First-principles data

With r2SCAN+rVV10, we obtain for Ni12In6TaTe12 (P-1) a calculated band-gap energy of 0.0 eV.